Simulation summary

## FeNbGe2 (P4/nmm), (100) surface, 3.6 Å film
PET-OMat-S (machine-learned potential) results
specific surface energy: 1.39 J m⁻²

## Ca5Sr4Ba4 (No. 87), (101) slab, 5.5 Å thick layer
SOGGA results
work function φ: 2.38 eV

## Nb2CN (P-6m2), Cl substituting for C, 1 in 8
r²SCAN results
substitution energy: 2.74 eV

## Y4N2STe2 (No. 12)
r²SCAN results
cell volume per atom: 24.3 A^3/atom

## YNi3Cu9 (P-1), Pd substituting for Ni (next to 8 Cu and 2 Ni), 1 in 6
HSE06 results
DOS within ~0.4 eV of EF: 0.320 states/eV per atom

## AlSc3As4S16 (No. 82)
PBEsol results
remark: doubtful: the cell and its end members may not have kept one structure
mixing energy relative to ScAsS4 and AlAsS4 in the I-4 structure: 7.285 meV per atom

## Al5Ru6Ti (No. 65), (010) slab, 19.0 Å thick layer
r²SCAN results
theoretical energy band gap: 0.00 eV

## Co2IrNb (No. 123)
HSE06 results
DOS within ~0.4 eV of EF: 0.353 states/eV per atom

## Pb6MgS7 (No. 12), (001) slab, 9.1 Å thick layer
r²SCAN results
specific surface energy: 0.24 J m⁻²

## Pd9HfSc2 (No. 123)
PBEsol results
DOS within ~0.4 eV of EF: 0.559 states/eV per atom

## Sn2VHfO8 (No. 71)
vdW-DF2 results
longitudinal sound velocity vl (polycrystalline): 6.734 km s⁻¹
speed of sound (shear waves, polycrystal): 3.703 km s⁻¹
elastic Debye temperature θD: 528.5 K

## Ag2ZrHf, slab cut parallel to the (110) plane, ~7 Å thick, outermost Zr replaced by Lu
r²SCAN results
work function φ: 4.06 eV

## NbTaCAs (No. 187), Bi at the As position (BiAs) (next to 6 Nb), sublattice concentration 1/8
OFR2 results
DOS within ~0.4 eV of EF: 0.355 states/eV per atom

## Rh2OsFeLa4Si8 (No. 8)
r²SCAN results
theoretical density: 6.806 g/cm³
mean nearest-neighbour (NN) spacing: 2.562 Å
unit-cell edge length a: 8.488 Å
cell parameter along the b axis: 8.208 Å
c-axis lattice parameter: 8.888 Å
conventional unit-cell parameter β: 103.8 degrees

## ZrTiCu2Si4 (P4mm), neutral Si-on-Cu antisite, 32-atom cell
HSE12s results
DOS within ~0.4 eV of EF: 0.205 states/eV per atom

## SnCuPd (No. 139), (001) slab, 6.8 Å thick layer
r2SCAN+SOC results
remark: doubtful
DOS within ~0.2 eV of EF: 0.451 states/eV per atom

## MnCrIn2O6 (No. 1)
r²SCAN results
maximum spin magnetic moment on a single atom: 3.502 Bohr magnetons

## Pd4Au4Ag (I4/mmm)
PET-MAD-S 1.6 (machine-learned potential) results
second-order elastic constant C44: 43.85 GPa
Voigt-Reuss-Hill Poisson ratio ν_VRH: 0.380
longitudinal sound velocity vl (polycrystalline): 3.487 km s⁻¹
speed of sound (shear waves, polycrystal): 1.535 km s⁻¹
elastic Debye temperature θD: 203.1 K

## AuV4SiC2 (No. 187), neutral Si on the Au site (Si_Au), calculated in a cell of 32 atoms
rMS-RPBEl results
DOS within ~0.4 eV of EF: 0.702 states/eV per atom

## GaZn3Pt4Sr2 (No. 21), Cu at the Pt position (CuPt) (site 1 of 3), sublattice concentration 1/12
PBEsol results
unit-cell edge length a: 5.999 Å
cell parameter along the b axis: 5.977 Å
c-axis lattice parameter: 10.59 Å
average bond length at the dopant site (4 nearest neighbors): 2.496 Å
atomic volume change ΔΩ/Ω0: -0.272 %

## cadmium indium oxide (No. 141), vanadium at the In position, sublattice concentration 1/8
DD-r2SCANH results
remark: doubtful
theoretical largest energy gap near the Fermi level: 2.025 eV

## Sn2GaAu7Sb2 (No. 139), neutral Ga on the Sb site (GaSb), calculated in a cell of 24 atoms
PBEsol results
DOS within ~0.4 eV of EF: 0.432 states/eV per atom

## SnMnNa2O4 (No. 10)
HSE06 results
DOS within ~0.4 eV of EF: 0.001 states/eV per atom
maximum spin magnetic moment on a single atom: 4.406 Bohr magnetons

## Ca2CoNiN2 (P42/mnm), C substituting for N, 1 in 8
r2SCAN+rVV10 results
DOS within ~0.4 eV of EF: 0.339 states/eV per atom
degree of spin polarisation around EF: 32.79 %
total spin moment ms of the cell: 3.009 Bohr magnetons
maximum spin magnetic moment on a single atom: 1.256 Bohr magnetons